cristobalite-type aluminium phosphate in I4̄, No. 82, biaxial ε_∥ = -3%, (001) plane by MS-PBEl → ΔE vs. the undeformed cell 4.365 meV atom⁻¹, mean in-plane stress σ_∥ (positive = tensile) -1.119 GPa
RbSeTl in F4̄3m, No. 216, same cell size and shape as CsRbSe by DFT-HSE06 → calculated bandgap energy 2.0 eV